Calculated properties

| crystal | case | theory | NQCC of ¹¹⁵In [MHz] | net unpaired spin inside the atomic Voronoi polyhedron [electrons] |
|---|---|---|---|---|
| bixbyite In2O3 | Mo on the In site paired with interstitial O, charge 0, spin 1/2, on the In site with 6 O at a mean 2.19 Å, about C1 symmetry, nucleus: In with 6 O at 2.09 to 2.20 Å, 3.89 Å from the atom with the most spin | DD-PBE0 on HSE06 geometries | 142 | 0.004 |